Zr<sub>8</sub>CN (space group Fm-3m) / DFT (PBEsol) / bulk modulus B: 140 GPa
Ti2NbAl5 (space group Pmm2) / HSE06 hybrid DFT / bulk modulus B: 127 GPa
CuPd (space group P-6m2) / r2SCAN meta-GGA / bulk modulus B: 173 GPa
CsNa2As (space group R3m) / DFT (PBEsol) / bulk modulus B: 13 GPa
GeAs<sub>4</sub>STe<sub>6</sub> (space group P-3m1) / rVV10 / bulk modulus B: 40 GPa
ordered PtSi<sub>0.75</sub>Ge<sub>1.25</sub> (space group P-43m) / HSE06 hybrid DFT / bulk modulus B: 148 GPa
Sr<sub>3</sub>CdS<sub>4</sub> (space group Pm-3m) / DFT (PBEsol) / bulk modulus B: 57 GPa
ordered GaTa<sub>0.5</sub>Nb<sub>0.5</sub>O<sub>4</sub> (space group Cm) / DFT (PBEsol) / bulk modulus B: 185 GPa
ordered CuTa<sub>0.25</sub>Nb<sub>0.75</sub>O<sub>3</sub> (space group C2) / MACE-MPA-0 (machine-learned potential) / bulk modulus B: 59 GPa
BaAl2S4 (space group Cccm) / DFT (PBEsol) / bulk modulus B: 36 GPa
ordered Ga<sub>0.5</sub>Al<sub>0.5</sub>Sb (space group Pmm2) / DFT (PBEsol) / bulk modulus B: 53 GPa
RhIrAl<sub>2</sub> (space group Fm-3m) / PET-OMAD-S (machine-learned potential) / bulk modulus B: 209 GPa
Rb<sub>2</sub>KTlBr<sub>4</sub> (space group P2/m) / N12 / bulk modulus B: 14 GPa
CuNbF<sub>6</sub> (space group Fm-3m) / DFT-LDA / bulk modulus B: 68 GPa
Na2PtBr6 (space group R-3) / HSE06+D3(BJ) / bulk modulus B: 19 GPa
Hf<sub>3</sub>TaN<sub>3</sub> (space group R3m) / SevenNet-0 (machine-learned potential) / bulk modulus B: 201 GPa